| Formula | Case | Method | Remark | Result |
|---|---|---|---|---|
| asymmetric Σ3 (22-1)/(001) [1-10] tilt boundary in diamond-cubic carbon | - | PBEsol | not checked against measurements; a lower structure may exist; may not be converged | separation energy 8.10 J/m^2 |
| V_O complex with 2 N replacing 2 neighboring O, near the a-HfO2/a-InGa3Zn2O8 interface | within non-crystalline InGa3Zn2O8, 0.7 Å from interface no. 1 | HSE06 | one site in one model; the defect moves or rebonds away from this site | total spin magnetisation in charge state +3 1 μ_B; max. Hirshfeld spin per atom (N, q = +3) 0.62 μ_B |
| MoOF2 adsorbed on Mo(321) | - | rev-vdW-DF2 | some starts fell apart, so it may be short-lived | ZPE change on adsorption 0.03 eV; total net Bader charge summed over the adsorbate atoms -1.51 e; work function change upon adsorption at one adsorbate per 1.11 nm² 0.20 eV; maximum harmonic vibrational wavenumber of the adsorbate 525 cm⁻¹ |
| reaction Ni(iPr-amd)2* → Ni(iPr-amd)* + iPr-amd* on Ni-terminated δ-Ni2Si(100) (axes b < a < c) | iPr-amd: N,N'-diisopropylacetamidinate | rev-vdW-DF2 | this method missed its lab check; DFT didn't follow the whole path | forward activation barrier from the adsorbed reactant 0.59 eV; transition-state energy referenced to the vapor-phase reactant -2.61 eV |